Computed values

Q: What does HSE06+D3 give for a 2D form of Ga3 In5 Se6 Te2 [Cm] (2 layers)?
A: The calculated band gap is 1.86 eV.

Task: estimate the PBEsol0 result for a neutral magnesium vacancy in C2 K2 Mg1 O6 [R3̄m] (44-atom cell).
Answer: calculated widest gap near the Fermi level 6.024 eV, calculated gap between filled and empty levels 0.746 eV, net spin moment of the cell 2 μB and largest spin moment on one atom 0.092 μB

Q: What does PET-OMat-S (machine-learned potential) give for Co2 Fe13 Pt1 [P4/mmm]?
A: The formation energy is -0.04 eV per atom.

Q: What does rev-vdW-DF2 give for a 2D form of Ge1 Sb2 Te4 [Pbam] (2 layers)?
A: The calculated band gap is 0.22 eV.

Q: What does DFT-HSE06 give for a neutral Mn-on-Mg antisite in MgMnPd6 [I4mm] (32-atom cell)?
A: The largest spin moment on one atom is 4.497 μB.

Task: estimate the DFT-PBEsol result for a (112̄0)-oriented surface of As1 Sn2 Te1 [R3̄m] (8.4 Å film).
Answer: calculated band gap 0.00 eV

Task: estimate the DFT-r2SCAN result for the (10-10) surface of MgCuP [P63mc] (13.7 Å film).
Answer: work function 4.53 eV

Task: estimate the DFT-HSE06 result for Cu substituting for Zn in ZnSn2 [Fm-3m] (1 in 8).
Answer: substitution energy -0.20 eV

Q: What does HISS give for YbNi2P2 [I4/mmm]?
A: The density of states within about 0.2 eV of the Fermi level is 0.278 states/eV per atom.

Task: estimate the DFT-PBEsol result for substitutional barium on the cesium site in tetragonal CsO₂ [I4/mmm] (1 in 8).
Answer: substitution energy -3.28 eV

Task: estimate the WC result for a (010)-oriented surface of Al3 Ni7 [C2/m] (7.3 Å film).
Answer: work function 4.47 eV

Q: What does DFT-PBEsol give for a (010) slab of Cu5 Pd6 Ta1 (about 12 Å thick ({110} on the underlying tetragonal axes), with Ni for the outermost Cu)?
A: The magnetic moment is 0.05 μB per atom.